Computed values

Formula  Space group  System  Method  Result
intermetallic CrRu  P63/mmc  -  PBEsol+DMFT at 600 K with a fixed double counting  magnetic ions' share of the states at the poorer edge of the gap by DMFT, taken as 0 if there is no gap or a wide band sets it 0.00 %
Sr(OH)Cl  P63mc  -  derived from diffusion Monte Carlo on cohesion (with LDA's fixed nodes) and from the RPA on formation and cohesion (on r2SCAN's orbitals)  shortfall of the RPA's cohesive energy 0.19 eV per atom
B8O (010) surface  Cm  -  DFT-r2SCAN  ionization energy 4.75 eV
double perovskite NaLa2RuO6  -  -  derived from the RPA on the spins' coupling (on r2SCAN+U's orbitals)  lead of the best antiparallel order over parallel spins by the RPA 5 meV per magnetic atom
cesium lutetium cadmium telluride CsLuCdTe3  Cmcm  (010) slab  r2SCAN+rVV10  ionization energy 2.72 eV
intermetallic AuAl (210) surface  Pnma  -  DFT-r2SCAN  surface energy 1.09 J/m2
vanadium iron silicide V12FeSi3  Pmmm  -  DFT-r2SCAN  volume 12.7 Å³/atom
copper cadmium gallium sulfide CuCdGaS3  I-42d  -  r2SCAN+rVV10  bulk modulus 78 GPa
hafnium manganese germanide HfMnGe  P-62m  -  DFT-r2SCAN  bulk modulus 125 GPa
magnesium gallium selenide Mg3Ga2Se6  R3  -  r2SCAN+rVV10  bulk modulus 37 GPa
Rb2GeTeO6  Imma  -  DFT-r2SCAN  shear modulus 77 GPa; Young's modulus 192 GPa
tantalum nitride Ta5N6  P63/mcm  -  DFT-r2SCAN  shear modulus 179 GPa; Young's modulus 449 GPa